DFT results

niobium monoxide (P4/nmm, No. 129) by PBEsol+DMFT → long-time d-shell moment in the paramagnet (maximum over sites) 0.119 μ_B, maximum instantaneous local moment of a d shell 1.582 μ_B, quasiparticle mass renormalisation 1.126
NbNiSi2 (P4/nmm, No. 129) by PBEsol+DMFT → long-time d-shell moment in the paramagnet (maximum over sites) 0.148 μ_B, maximum instantaneous local moment of a d shell 1.718 μ_B, quasiparticle mass renormalisation 1.299
Mg2Mn3O8 (P6_3mc, No. 186) by PBEsol+DMFT → long-time d-shell moment in the paramagnet (maximum over sites) 2.943 μ_B, maximum instantaneous local moment of a d shell 3.140 μ_B
Mo2SnN (P63/mmc) by PBEsol+DMFT → long-time d-shell moment in the paramagnet (maximum over sites) 0.142 μ_B, maximum instantaneous local moment of a d shell 1.758 μ_B, quasiparticle mass renormalisation 1.133
Co2FeAl (Fm-3m, No. 225), -1.5% uniaxial strain along [111] by PBEsol+DMFT → long-time d-shell moment in the paramagnet (maximum over sites) 2.556 μ_B, maximum instantaneous local moment of a d shell 2.771 μ_B
RuTeF (P3m1, No. 156) by PBEsol+DMFT → long-time d-shell moment in the paramagnet (maximum over sites) 0.621 μ_B, maximum instantaneous local moment of a d shell 1.662 μ_B, quasiparticle mass renormalisation 1.733
Au2TiAl (Fm-3m) by PBEsol+DMFT → long-time d-shell moment in the paramagnet (maximum over sites) 0.222 μ_B, maximum instantaneous local moment of a d shell 1.645 μ_B, quasiparticle mass renormalisation 1.213
BaCrNiAs2 (I-4m2, No. 119) by PBEsol+DMFT → long-time d-shell moment in the paramagnet (maximum over sites) 2.230 μ_B, maximum instantaneous local moment of a d shell 2.946 μ_B
Hf2Ru (P4/mmm, No. 123) by PBEsol+DMFT → long-time d-shell moment in the paramagnet (maximum over sites) 0.063 μ_B, maximum instantaneous local moment of a d shell 1.460 μ_B, quasiparticle mass renormalisation 1.024
Ta3V (P2/m, No. 10) by PBEsol+DMFT → long-time d-shell moment in the paramagnet (maximum over sites) 0.598 μ_B, maximum instantaneous local moment of a d shell 1.970 μ_B, quasiparticle mass renormalisation 1.231
KMnF2Cl2 (P4/mmm, No. 123) by PBEsol+DMFT → long-time d-shell moment in the paramagnet (maximum over sites) 4.064 μ_B, maximum instantaneous local moment of a d shell 4.145 μ_B
Cu4MnSe4 (I-42m, No. 121) by PBEsol+DMFT → long-time d-shell moment in the paramagnet (maximum over sites) 3.779 μ_B, maximum instantaneous local moment of a d shell 3.915 μ_B
CoPt2Cu3 (Cmcm, No. 63) by PBEsol+DMFT → long-time d-shell moment in the paramagnet (maximum over sites) 1.106 μ_B, maximum instantaneous local moment of a d shell 1.661 μ_B, quasiparticle mass renormalisation 2.292
Co7Ag (Fm-3m, No. 225), on the lattice of Co7Cu by PBEsol+DMFT → long-time d-shell moment in the paramagnet (maximum over sites) 0.865 μ_B, maximum instantaneous local moment of a d shell 1.634 μ_B, quasiparticle mass renormalisation 2.536
Mn2CoSn (F-43m, No. 216) by PBEsol+DMFT → long-time d-shell moment in the paramagnet (maximum over sites) 3.560 μ_B, maximum instantaneous local moment of a d shell 3.709 μ_B
Pd2Cu (I4/mmm, No. 139) by PBEsol+DMFT → long-time d-shell moment in the paramagnet (maximum over sites) 0.066 μ_B, maximum instantaneous local moment of a d shell 0.638 μ_B, quasiparticle mass renormalisation 1.090